Simulation summary

formula, system, method, remark, position of the +2/0 level above the valence-band top of orthorhombic Hf₀.₅Zr₀.₅O₂ [eV], transition level below conduction band of orthorhombic Hf0.5Zr0.5O2 (+2/0) [eV], "ε(+2/0) − E_VBM, a-SiO₂ [eV]", "separation between the amorphous SiO₂ conduction-band edge and the +2/0 trap level, EC − Et [eV]"
an O vacancy near the interface of orthorhombic Hf0.5Zr0.5O2(100) on amorphous SiO2, "3.3 Å into the amorphous SiO2 from interface 2, at a site bonded to 2 Si", HSE06, one site in one model; this method missed its lab check, 1.49, 4.07, 2.02, 5.45